Within r2SCAN, Ti on the Co site at the CSL interface between Si-terminated CoSi₂(111) and Ta-terminated TaN(0001) in the WC structure (Co-site substitutional solute 1.5 Å off the interface plane, 1 solute per 0.86 nm², 7:12 surface-cell ratio, 10.9° in-plane rotation, TaN under -2.2% and -2.2% strain) (remark: not checked against measurements; an idealized interface, with no sites tried inside the TaN) is found to have a segregation energy from its most stable form, off the lattice sites beside an empty Co site, in bulk CoSi2 (negative if bound) of -0.71 eV.